{"formula": "near-interface oxygen vacancy in a-Al₂O₃/a-InGaZn₄O₇", "case": "0.4 Å from interface 2 in a-Al₂O₃, coordinated by 2 Al and 1 In", "xc": "r2SCAN", "remark": "one site in one model; one charge is only metastable; a nearby site is lower; a lower state of another sort isn't counted; includes a wider rearrangement of the stack; not converged with the cell's size; an unsure charge correction; a lower structure may be missing; the same calculation in HSE06 missed its lab check", "E(+2/+1) − E_V, with E_V of amorphous InGaZn₄O₇ [eV]": 2.62, "E(+2/0) − E_V, with E_V of amorphous InGaZn₄O₇ [eV]": 2.00}